At the HSE06 level, Ba2HfSe4 (space group Cmce) shows a calculated direct gap Eg^dir of 1.79 eV and a calculated band gap including spin-orbit coupling of 1.58 eV.
According to r2SCAN+rVV10, a neutral O vacancy in Ba2PdHfO6 (space group Fm-3m) (O-rich) has a defect formation enthalpy ΔHf of 2.90 eV.
At the r2SCAN level, Al₅Cu₂Mn₉ (space group No. 99) shows a modulus of rigidity (G) of 71 GPa and a Young modulus of 172 GPa.
According to r2SCAN, VSiO₉P₂ (space group No. 2) has an E_f of -2.52 eV atom⁻¹.
According to r2SCAN, the (130) face of SrSc₂O₄ (strontium scandate) (space group No. 63) has a surface energy σ of 0.91 J m⁻².
At the r2SCAN level, Zr₂LaN₄ (space group No. 62) shows an E_f of -1.53 eV atom⁻¹.
According to r2SCANh, RuHfGa₁₄Bi₈O₃₆ (space group No. 3) has a magnetic moment of 0.00 Bohr magnetons per atom.
At the r2SCAN level, Mo₄NiS₈ (space group No. 186) shows an E_f of -0.87 eV atom⁻¹.